{"formula": "Ce2Hf2O5S2", "sg": "No. 139", "xc": "r²SCAN", "effective valence band density of states (300 K) [cm⁻³]": 1.3e+20, "energy separation to the next valence band of the same spin [eV]": 0.01, "ΔE to VB top of opposite spin [eV]": 2.04}
{"formula": "SrSiO3", "sg": "No. 19", "xc": "r²SCAN", "enthalpy of formation [eV per atom]": -3.23, "experiment": "SrSiO3 (C2/c): formation enthalpy -371.2 kcal/mol (single crystal, 298 K)"}